Calculated properties

Hf2IrCu (Fm-3m) by r2SCAN+rVV10 -> volume 16.9 Å³/atom
Tl2ThSnS4 (P2/m) by r²SCAN (remark: without LO-TO splitting) -> highest zone-center phonon frequency 287 cm-1
TaRhPt (P63/mmc) by r²SCAN -> density 17.07 g/cm³, mean distance to the nearest neighbour 2.618 Å, lattice constant a 4.452 Å, lattice constant c 5.429 Å, mean distance from the Ta site to its 11 nearest neighbours 2.780 Å
ZnInAlSe3Te (P1) by WC -> mean electron effective mass 0.14 m_e
In2Se5S (P1), +2% uniaxial strain along [001] by rVV10 -> lowest optical phonon at the zone centre (negative if imaginary) 34.61 cm⁻¹
HfHgCu4 (F-43m) by WC (remark: without LO-TO splitting) -> highest zone-center phonon frequency 362 cm-1
As2Se3 (P-3m1), +2.4% biaxial strain in the (0001) plane, other dimensions held by HSE06+D3 -> lowest optical phonon at the zone centre (negative if imaginary) -66.39 cm⁻¹
AgCuZnSiTe2Se2 (P1) by r²SCAN -> hole mass (harmonic mean over directions) 0.316 m_e, highest zone-centre vibration of the computed cell 366.9 cm⁻¹, energy of mixing from AgCuZnSiSe4 and AgCuZnSiTe4 in the I-4 structure 12.36 meV/atom
2H-VS2 by PBEsol -> net magnetic moment 0.24 μB/atom
CoRh4Al5 (P4/m) by PBEsol -> bulk modulus 208 GPa
MgHgTe2 (P-4m2) by r²SCAN -> lattice thermal conductivity across the c axis at 300 K 1.723 W/(m K), lattice thermal conductivity along the c axis at 300 K 1.289 W/(m K)
β-Mg2V2O7, -0.8% uniaxial strain along [100] by r²SCAN -> lowest optical phonon at the zone centre (negative if imaginary) 69.84 cm⁻¹, mean electronic relative permittivity 3.754, long-wavelength refractive index (mean over directions) 1.938